{"formula": "monoclinic HfO₂(001) after amination, with bridge-bonded NH₂ at 3.8 nm⁻² and bridge-bonded OH at 3.8 nm⁻²", "case": "surface Hf atom (bonded to 5 O and N, and to O of the adsorbate; 1.1 Å below the adsorbate-free surface's top heavy atom) beside intact adsorbed O3, θ = 0.95 nm⁻²", "xc": "r2SCAN+rVV10", "remark": "the surface is metastable, as it has a lower form; at best metastable, as a reacted form is lower; a bond of the surface opens", "distance from Hf to its nearest bonded O neighbour [Å]": 2.00, "largest bond length d(Hf–O) [Å]": 2.29, "bonded Hf–N distance [Å]": 2.44, "distance from surface Hf to the bonded O atom of the adsorbate [Å]": 2.12}
{"formula": "α-cristobalite SiO2(101) with 4.9 single silanols per nm²", "case": "reaction O-H* + Co(iPr-amd)2 → O-Co(iPr-amd)* + HiPr-amd (first ligand exchange; iPr-amd = N,N'-diisopropylacetamidinato), 1.63 nm² cell", "xc": "RPBE//r2SCAN+rVV10", "remark": "not checked against measurements; its electronic state is in doubt", "E_ads before reaction (negative = bound) [eV]": 0.61}